First-principles data

Calculations on Sr$_3$SbBO$_3$(10$\bar{1}$2) surface (P6$_3$/mmc) with r²SCAN+rVV10 yield a surface energy σ of 0.99 J m-2.
Calculations on La$_4$Ru$_3$Al$_5$(010) surface (Amm2) with r2SCAN meta-GGA yield a work function φ of 3.17 eV.
With r²SCAN+rVV10, we obtain for Ir$_4$Cd$_2$B$_3$ (P$\bar{3}$m1) a volume of 13.7 Å3/atom.
With r2SCAN meta-GGA, we obtain for BaCuP (P6$_3$/mmc) a volume of 23.3 Å3/atom.
Calculations on the (010) surface of Tb2Mg3Ni2 (Cmmm) with PET-MAD yield a MLIP molecular adsorption energy of CH$_4$ (MLIP-relaxed structures) of -0.28 eV and a CH$_4$ dissociation final-state energy E$_{FS}$ (adjacent fragments, ML potential energies and geometries) of -0.99 eV.
With r2SCAN meta-GGA, we obtain for beta-MnO2 (P42/mnm) (face: (1 0 0)) a ΔG_O* − ΔG_OH* of 1.75 eV and an OH adsorption free energy of 1.49 eV.
With GGA-PBEsol, we obtain for NdZnGa (P6$_3$mc) a formation energy from the elements of -0.57 eV atom⁻¹.
Calculations on 1.06 µm of GaP, doped to 3e16 cm⁻³ with VASP (mBJ) (remark: an upper limit) yield a log10 of the tunneling current density at breakdown of -20 A/cm².